PBEsol run on tetragonal MgVCo2 intermetallic (P4/mmm, no. 123), neutral vanadium vacancy defect, 32-atom cell finished: average DOS within approximately ±0.4 eV of the Fermi level = 0.817 states/eV per atom, spin polarization near E_F = 3.69 %, net magnetic moment of the simulation cell (spin only) = 2.811 μ_B, largest atomic spin magnetic moment = 0.229 μ_B